First-principles data

PBE+U run on orthorhombic Li12Ga4SO11 (space group Amm2) finished: theoretical band gap = 1.84 eV